DFT results

Crystal, Symmetry, System, Functional, Formation energy [eV]
InAlO3, P6_3/mmc, "neutral oxygen-site vacancy (3-fold site), 30 atoms per supercell, pure elements as reference", RPBE, 5.84